First-principles data

At the PBE0-D3(BJ)//ωB97X-D3(BJ) level, the gas-phase dissociative electron attachment e⁻ + SH(NEt2) → S(NEt2)⁻ + H (remark: not checked against measurements) shows a thermodynamic energy threshold E_thr at 0 K of 1.65 eV.
At the rev-vdW-DF2 level, the reaction SiH2Br2* → SiH2Br* + Br* on Si-terminated TaSi2(10-12) (remark: it probably has a faster way to split) shows a r(Br···Si) of the scissile bond in the transition structure of 2.77 Å, a TS imaginary mode frequency with a frozen slab (absolute value) of 106 cm⁻¹, a net atomic Bader charges summed over the adsorbate in the transition state of -0.90 e and a ZPVE correction to the forward barrier height of -0.02 eV.
According to r2SCAN meta-GGA, H_i-V_As in CuAu-I ordered In0.5Ga0.5As (space group P-4m2, No. 115) (In and Ga in alternate (001) planes (the real alloy is mostly random), charge +2, atom: In with 1 H at 2.02 Å and 3 As at 2.61 to 2.66 Å, 2.0 Å from the defect) has a ground-state q_Bader(In) of 0.74 e and a Δq_Bader(In) relative to the pristine bulk of 0.03 e.
At the transition-state theory on r2SCAN+rVV10 level, the reaction [C4H9S]* + SiH3(NiPr2) → NiPr2* + [C4H9S]SiH3 (SiH3(NiPr2) = (diisopropylamino)silane) at a full inhibitor layer of butanethiol (bound by BuSH → C4H9S* + ½ H2; 5.7 per nm²), less one molecule per cell, on bare ruthenium(0001) (cell footprint 1.57 nm², gas pressure set to 10 Pa) (remark: not checked against measurements; from a constrained structure, not a true saddle; the final products' energy is unknown; with estimated vibrations) shows a base-10 logarithm of the per-site net rate in s⁻¹ at 150 °C, assuming no competing reactions of -36.7, a base-10 logarithm of the per-site net rate in s⁻¹ at 250 °C, assuming no competing reactions of -29.9 and a base-10 logarithm of the per-site net rate in s⁻¹ at 350 °C, assuming no competing reactions of -25.2.
According to HSE06 (partly with r2SCAN force constants) + T-matrix and Boltzmann transport, Sn_Hf in monoclinic hafnium oxide (neutral defect, directionally averaged) (remark: the same calculation in r2SCAN missed its lab check; the host's anharmonic force constants fit less well than usual) has a phononic thermal conductivity at room temperature with 1 × 10¹⁷ defects per cubic centimeter of 13.1 W/(m·K), a lattice thermal conductivity (LTC) with 1 × 10^18 defects/cm^3 at room temperature of 13.0 W/(m·K), a κph (T = 300 K, n_def = 1 × 10¹⁹ cm⁻³) of 13.0 W/(m·K), a phonon thermal conductivity at room temperature and a defect density of 1 × 10²⁰ cm⁻³ of 12.2 W/(m·K) and a lattice thermal conductivity at room temperature for a defect concentration of 1 × 10²¹ cm⁻³ of 8.70 W/(m·K).
According to PBEsol ΔSCF on r2SCAN+rVV10 geometries, a surface Ru atom (bonded to 6 Al and 4 Ru, and to Si of the adsorbate; 0.1 Å above the adsorbate-free surface's top heavy atom; one of 2 alike) beside intact adsorbed SiF2 on pristine RuAl(110) (adsorbate coverage of 1.00 per nm²) (remark: its lab check passed, but had no case like this; its calibration, in a metal, may not carry over) has a Ru 3d5/2 binding energy (referenced to the Fermi level, calibrated to one measured line) of 278.73 eV.
According to a collision-limit estimate on r2SCAN-D4//PBE0-D3(BJ) with Lindemann falloff, the gas-phase reaction CHCF → CCF + H (remark: not checked against measurements) has a log10 of the upper limit to the rate constant in s⁻¹ at 300 °C in 100 Pa of N2 of -34.7.
At the r2SCAN+rVV10 level, Co(acac)2 adsorbed on α-cristobalite SiO2(101) with 4.9 single silanols per nm² (coverage 0.61 × 10¹⁴ cm⁻², molecular state) shows an adsorption-induced deformation energy of the surface of 0.22 eV, an adsorbate deformation energy of 0.06 eV, an interaction energy between the deformed adsorbate and the deformed surface of -1.57 eV and a nonlocal vdW term of the adsorption energy of -0.50 eV.
At the r2SCAN+rVV10//rev-vdW-DF2 level, platinum silicide (110) (space group Pnma, No. 62) (outer planes as cut: Si/Pt/Pt/Si at depths of 0.0/0.5/0.6/1.1 Å, axes: 5.7 × 3.6 × 6.0 Å) (remark: not checked against measurements) shows a specific surface energy of 1.77 J m⁻².
At the transition-state theory on rev-vdW-DF2//r2SCAN+rVV10 level, the reaction O-H* + Mo(NtBu)2(NMe2)2 → O-Mo(NtBu)2(NMe2)* + HNMe2 (Mo(NtBu)2(NMe2)2 = bis(tert-butylimido)bis(dimethylamido)molybdenum) at a full inhibitor layer of bis(dimethylamino)dimethylsilane (bound by SiMe2(NMe2)2 + H* → SiC4H12N* + C2H7N; 1.8 per nm²), less one molecule per cell, on OH-terminated amorphous Al2O3 (7.2 OH nm⁻²) (cell footprint 1.11 nm², gas pressure set to 10 Pa) (remark: not checked against measurements; from a constrained structure, not a true saddle; one patch of a glass that a learned potential made; the slab has a lower form; the top may be a constrained point on the way into the layer; with estimated vibrations) shows a log10 of the back-reaction rate constant in s⁻¹ at 250 °C of 7.6 and a log10 of the reaction probability at 250 °C of -6.1.
According to HSE06 hybrid DFT, B_i in cristobalite-like germanium diselenide (space group I-42d, No. 122) (remark: the guest may have taken a host atom's site) has a dNN(B–Se) at q = +2 of 2.02 Å and a dNN(B–Se) at q = +1 of 2.01 Å.
At the optB88-vdW//r2SCAN+rVV10 level, bis(tert-butylimido)bis(dimethylamido)molybdenum adsorbed on a full inhibitor layer of butanethiol (bound by BuSH → C4H9S* + ½ H2; 5.9 per nm²), less one molecule per cell, on bare molybdenum(110) (cell footprint 1.54 nm²) (remark: not checked against measurements; its electronic state is in doubt) shows an adsorption energy for molecular (undissociated) adsorption, negative if favorable of -1.03 eV.
At the rev-vdW-DF2 level, the surface reaction CHCHCO_ads → CHCHC_ads + O_ads on single-crystal Rh(211) shows a r(C···O) of the scissile bond in the transition structure of 1.95 Å, a TS imaginary mode frequency with a frozen slab (absolute value) of 399 cm⁻¹, a net atomic Bader charges summed over the adsorbate in the transition state of -1.04 e and a ZPVE correction to the forward barrier height of -0.06 eV.
At the HSE06 hybrid DFT level, H_i-N_O in anatase titanium dioxide (space group I41/amd, No. 141) (ground-state configuration in each charge state) (remark: not checked against measurements) shows a P_min (q = 0), lowest principal value of the elastic dipole tensor Pij (P > 0 for expansion) of 1.5 eV, a middle principal value of the elastic dipole tensor Pij at q = 0 (positive = expands the crystal) of 3.3 eV and a P1 in the 0 charge state (elastic dipole principal values ordered P1 ≥ P2 ≥ P3, positive for dilatation of the crystal) of 5.2 eV.
At the rev-vdW-DF2 on r2SCAN+rVV10 geometries level, one triplet O2 molecule in porous organosilicate glass (SiCOH) with a CH3:Si ratio of 2:3 (Si27C18O45H54 model) (most stable location in one simulation box, center-to-nearest-atom distance in undisturbed glass: 2.6 Å, shortest contact: O···H 2.58 Å) (remark: not checked against measurements; the glass is a bond-switching model; the search can miss sites where the gas takes an electron or reacts) shows a solution energy E_sol (gas-phase reference, negative = bound) of -0.16 eV.
At the r2SCAN meta-GGA level, Zn-Si co-doped h-BN-like Al0.75Sc0.25N (2.08% Zn, 2.08% Si of cation sites), constrained to be planar (fully relaxed, single Al34Sc12SiZnN48 SQS) (remark: not checked against measurements) shows an a-axis lattice parameter of 3.397 Å and a cell length c of 4.258 Å.